Calculated properties

Zr2TiN (Immm) was studied in DFT-r2SCAN, where its lowest plasmon equals 16.62 eV and its width of hyperbolic range equals 0.08 eV.
YbRu3B2 (P6/mmm) was studied in DFT-r2SCAN, where its lowest plasmon equals 10.92 eV and its width of hyperbolic range equals 0.11 eV.
Within DFT-r2SCAN, Ti3Cu3O (Fd-3m) is found to have a lowest plasmon of 9.63 eV.
Within DFT-r2SCAN, Ca2Pd2Cd (Immm) is found to have a lowest plasmon of 7.64 eV and a width of hyperbolic range of 0.00 eV.
Within DFT-r2SCAN, LuPtIn (P-62m) is found to have a lowest plasmon of 12.08 eV and a width of hyperbolic range of 0.00 eV.
Within DFT-r2SCAN, Ni5P4 (P63mc) is found to have a lowest plasmon of 20.97 eV and a width of hyperbolic range of 0.00 eV.
AcIrZn (P63/mmc) was studied in DFT-r2SCAN, where its lowest plasmon equals 9.59 eV and its width of hyperbolic range equals 0.00 eV.
Hf8Si (I4/mmm) was studied in DFT-r2SCAN, where its lowest plasmon equals 17.01 eV and its width of hyperbolic range equals 0.00 eV.
BaMg2AuGe (I4mm) was studied in DFT-r2SCAN, where its lowest plasmon equals 9.58 eV.
Within r²SCAN+rVV10, As10Te3 (R-3m) is found to have a lowest plasmon of 18.51 eV and a width of hyperbolic range of 0.00 eV.
Rb3Sb2OCl10 (I4/mmm) was studied in r²SCAN+rVV10, where its lowest plasmon equals 0.61 eV, its interband onset equals 5.11 eV and its width of clear window above plasmon equals 4.51 eV.
Within DFT-r2SCAN, ZrPt5Sb (P4/mmm) is found to have a lowest plasmon of 19.65 eV and a width of hyperbolic range of 0.00 eV.
Within DFT-r2SCAN, Hf2N (Pnnm) is found to have a lowest plasmon of 17.37 eV and a width of hyperbolic range of 0.00 eV.
FeNiAl2 (P4/mmm) was studied in DFT-r2SCAN, where its lowest plasmon equals 18.51 eV.
Within DFT-r2SCAN, CaIr3Si2 (Imma) is found to have a lowest plasmon of 19.66 eV.
Within r²SCAN+rVV10, BiSb2Te4 (R-3m) is found to have a lowest plasmon of 15.41 eV.